DFT results

orthorhombic sodium fluoborate; r²SCAN; bulk modulus 29 GPa
AlCrVO$_{7}$ [P2$_{1}$/c, no. 14], element: Li; r²SCAN; average Li binding energy at interstitial sites 3.58 eV per atom; average Li insertion potential vs. Li metal 3.58 V; ΔV/V$_{0}$ on Li insertion -3.8 %; decomposition energy after filling with lithium (negative if stable) 87 meV atom⁻¹; average Li insertion potential 3.58 V
TbAuGe [P63mc]; PBE (remark: 4f moments left out); magnetic moment 0.0 μB/atom
BaLaTi$_{2}$O$_{6}$ [Fm$\bar{3}$m, no. 225]; r²SCAN (remark: the magnetic order is undecided); magnetic moment 0.0 μB/atom
CaSnO$_{2}$(OH)$_{2}$ [P2$_{1}$/c, no. 14]; r2SCAN+rVV10; magnetic moment 0.0 μB/atom
ordered In$_{0.2}$Ga$_{0.4}$Al$_{0.4}$Sb [C2, no. 5]; r²SCAN; computed E$_{gap}$ 1.0 eV
spinel MnFe2O4 [Fd-3m]; PBEsol+DMFT at 600 K; magnetic-ion contribution to the states at the poorer edge of that gap 45 %
Ba$_{3}$Se$_{2}$Cl$_{2}$ [R$\bar{3}$m, no. 166]; DD-RSH-CAM with spin-orbit coupling; computed E$_{gap}$ 4.5 eV
SmCuS$_{2}$ [P2$_{1}$/c, no. 14]; r²SCAN; crystallographic density D$_{x}$ 5.96 g/cm³; energy relative to the most stable decomposition products -31 meV atom⁻¹
LiLaAu$_{4}$O$_{8}$ [I$\bar{4}$, no. 82]; r²SCAN; computed minimum direct band gap 1.93 eV
ScFe$_{2}$Si$_{2}$ [I4/mmm, no. 139]; r²SCAN; max. atomic moment 2.50 μB; net magnetization 0.79 T; magnitude of the spin polarization at the Fermi level 7 %; energy gain of the FM state over the most stable alternative spin configuration 23 meV per magnetic atom
Y2HgSe4 [Fd-3m]; r2SCAN+rVV10; crystallographic density D$_{x}$ 5.75 g/cm³; cohesive energy 4.51 eV per atom
AsCl$_{9}$ [C2/c, no. 15]; r2SCAN+D4; magnetic moment 0.0 μB/atom
osmium tetraphosphide [C2/c, no. 15]; r²SCAN; computed E$_{gap}$ 0.8 eV; vs experiment: OsP4 (r, CdP4 type, P21/c): band gap 0.4 eV (powder, 300 to 500 K, thermal gap, twice the resistivity activation energy, resistivity vs temperature)
CoMnS2 [Pmc21], element: Co; r2SCAN+U+V (U and V by linear response); maximum local magnetic moment (r2SCAN+U+V) 4.35 μB
δ-aluminum oxide hydroxide [Pmn2$_{1}$, no. 31]; an optimally tuned hybrid; computed E$_{gap}$ 9.6 eV
Ti$_{2}$VC$_{3}$ [I4/mmm, no. 139]; r²SCAN; crystallographic density D$_{x}$ 5.22 g/cm³; energy relative to the most stable decomposition products 34 meV atom⁻¹; cohesive energy 6.97 eV per atom; N(E$_{F}$) 0.33 per eV per atom
BaRuPF [P4/nmm, no. 129]; PBE; ΔE$_{f}$ -2.0 eV per atom
LiCaNiF6 [C2/c]; r²SCAN (remark: the magnetic order is undecided); max. atomic moment 0.85 μB; net magnetization 0.00 T; energy gain of the FM state over the most stable alternative spin configuration 0.0 meV per magnetic atom
RbCd$_{4}$As$_{3}$ [R$\bar{3}$m, no. 166]; r²SCAN; bulk modulus 39 GPa
Mg$_{2}$AsN$_{3}$ [Cmc2$_{1}$, no. 36]; HSE06; ΔE$_{f}$ -0.5 eV per atom
YInTe$_{2}$ [R3m, no. 160]; r2SCAN+rVV10; magnetic moment 0.0 μB/atom
TlFe(SO$_{4}$)$_{2}$ [P$\bar{3}$, no. 147]; r²SCAN; crystallographic density D$_{x}$ 4.41 g/cm³; cohesive energy 4.45 eV per atom
phosphoryl nitride [Cc, no. 9]; HSE06; magnetic moment 0.0 μB/atom